First-principles data

compound & space group & functional & Debye temperature from elastic constants [K] \\
\hline
ordered YP0.75Sb0.25 & Cmmm & PET-MAD-S 1.6 (machine-learned potential) & 377.8 \\